Simulation summary

Within transition-state theory on rev-vdW-DF2//r2SCAN+rVV10, (cyclopentadienyl)tris(dimethylamido)hafnium adsorbed on a full inhibitor layer of butyltrihydroxysilane (bound by Si(nBu)(OH)3 + OH* → SiC4H11O3* + H2O; 4.2 per nm²) on amorphous HfO2 with 6.7 OH per nm² (1.19 nm² cell) (remark: not checked against measurements; one patch of a glass that a learned potential made; the reference layer relaxed to a lower form; with estimated vibrations) is found to have a log10 of the first-order rate constant for molecular desorption in s⁻¹ at 150 °C of 12.6.
Within transition-state theory on optB88-vdW//r2SCAN+rVV10, HfI4 adsorbed on a full inhibitor layer of bis(dimethylamino)dimethylsilane (bound by SiMe2(NMe2)2 → SiC6H17N2* + ½ H2; 1.9 per nm²) on clean Ru(0001) (1.57 nm² of surface per supercell) (remark: not checked against measurements; it binds more strongly between the inhibitors; with estimated vibrations) is found to have a log10 of the first-order rate constant for molecular desorption in s⁻¹ at 150 °C of 11.7 and a log10 of the first-order rate constant for molecular desorption in s⁻¹ at 250 °C of 12.9.
Within transition-state theory on rev-vdW-DF2//r2SCAN+rVV10, tetrakis(dimethylamido)hafnium adsorbed on a full inhibitor layer of 1,2,4-triazole (bound by triazole + OH* → C2H2N3* + H2O; 3.4 per nm²), less one molecule per cell, on amorphous SiO2 with 4.1 OH per nm² (1.45 nm² cell) (remark: not checked against measurements; one patch of a glass that a learned potential made; the slab has a lower form; with estimated vibrations) is found to have a log10 of the first-order rate constant for molecular desorption in s⁻¹ at 150 °C of 12.1.
Within transition-state theory on r2SCAN+rVV10, tetrakis(dimethylamido)hafnium adsorbed on a full inhibitor layer of ethanol (bound by EtOH → C2H5O* + ½ H2; 5.9 per nm²), less one molecule per cell, on clean Mo(110) (1.54 nm² of surface per supercell) (remark: not checked against measurements; the reference layer relaxed to a lower form; with estimated vibrations) is found to have a log10 of the first-order rate constant for molecular desorption in s⁻¹ at 150 °C of 12.6.
HfCl4 adsorbed on a full inhibitor layer of pentanenitrile (bound by BuCN → C5H8N* + ½ H2; 2.7 per nm²) on bare W(110) (1.48 nm² cell) was studied in transition-state theory on rev-vdW-DF2//r2SCAN+rVV10 (remark: not checked against measurements; it binds more strongly between the inhibitors; rates may be too high at low temperature; with estimated vibrations), where its log10 of the first-order rate constant for molecular desorption in s⁻¹ at 150 °C equals 12.5.
Bis(cyclopentadienyl)cobalt adsorbed on a full inhibitor layer of acetic acid (bound by AcOH → C2H3O2* + ½ H2; 6.7 per nm²) on clean Cu(111) (1.48 nm² of surface per supercell) was studied in transition-state theory on optB88-vdW//r2SCAN+rVV10 (remark: not checked against measurements; with estimated vibrations), where its log10 of the first-order rate constant for molecular desorption in s⁻¹ at 150 °C equals 10.4, its log10 of the first-order rate constant for molecular desorption in s⁻¹ at 250 °C equals 11.6 and its log10 of the first-order rate constant for molecular desorption in s⁻¹ at 350 °C equals 12.3.
Within transition-state theory on rev-vdW-DF2//r2SCAN+rVV10, tetrakis(dimethylamido)hafnium adsorbed on a full inhibitor layer of acetic acid (bound by AcOH + NH2* → C2H3O2* + NH3; 4.3 per nm²) on amorphous Si₃N₄ with surface densities of 4.3 NH₂ and 4.3 NH per nm² (1.16 nm² of surface per supercell) (remark: not checked against measurements; one patch of a glass that a learned potential made; the slab has a lower form; with estimated vibrations) is found to have a log10 of the first-order rate constant for molecular desorption in s⁻¹ at 150 °C of 12.1.
Within transition-state theory on rev-vdW-DF2//r2SCAN+rVV10, HfCl4 adsorbed on a full inhibitor layer of ethanol (bound by EtOH → C2H5O* + ½ H2; 6.7 per nm²), less one molecule per cell, on clean TiN (100) facet (1.78 nm² of surface per supercell) (remark: not checked against measurements; it binds more strongly between the inhibitors; with estimated vibrations) is found to have a log10 of the first-order rate constant for molecular desorption in s⁻¹ at 150 °C of 12.5.
Within transition-state theory on rev-vdW-DF2//r2SCAN+rVV10, tetrakis(dimethylamido)hafnium adsorbed on a full inhibitor layer of acetic acid (bound by AcOH + OH* → C2H3O2* + H2O; 3.9 per nm²), less one molecule per cell, on amorphous Ta₂O₅ with 4.7×10¹⁴ OH/cm² (1.27 nm² of surface per supercell) (remark: not checked against measurements; one patch of a glass that a learned potential made; the slab has a lower form; with estimated vibrations) is found to have a log10 of the first-order rate constant for molecular desorption in s⁻¹ at 150 °C of 12.3.
H2 adsorbed on a full inhibitor layer of ethanethiol (bound by EtSH + OH* → C2H5S* + H2O; 4.5 per nm²) on amorphous Al2O3 with 7.2 OH per nm² (1.11 nm² cell) was studied in transition-state theory on HSE06-D3(BJ)//r2SCAN+rVV10 (remark: r2SCAN+rVV10 missed its lab check on layers' densities and losses; one patch of a glass that a learned potential made; the slab has a lower form), where its log10 of the first-order rate constant for molecular desorption in s⁻¹ at 250 °C equals 13.0, its log10 of the first-order rate constant for molecular desorption in s⁻¹ at 350 °C equals 13.0 and its log10 of the first-order rate constant for molecular desorption in s⁻¹ at 450 °C equals 12.9.